Compound & Theory & ΔZPVE at the translocation transition state (free gas as reference) [eV] \\
\hline
one CO molecule on free-standing graphene with a six-atom hole (one ring) whose 6 rim atoms are replaced by N & r2SCAN+rVV10 & 0.039 \\